Computed values

gaseous Mn(EtCp)2⁺, triplet, cation of: bis(ethylcyclopentadienyl)manganese; ωB97X-D3(BJ); zero point energy (ZPE): 7.761 eV
gaseous C2H5F⁺, doublet, cation of: fluoroethane; ωB97X-D3(BJ); zero point energy (ZPE): 1.740 eV; ω_min (harmonic): 196 cm⁻¹; ω_max (harmonic): 3256 cm⁻¹
gaseous BH2(NH2)⁺, doublet, cation of: aminoborane; ωB97X-D3(BJ); zero point energy (ZPE): 1.163 eV; ω_min (harmonic): 97 cm⁻¹; ω_max (harmonic): 3522 cm⁻¹
gaseous GeHFCl2⁺, doublet, cation of: dichlorofluorogermane; ωB97X-D3(BJ); zero point energy (ZPE): 0.354 eV; ω_min (harmonic): 152 cm⁻¹; ω_max (harmonic): 2310 cm⁻¹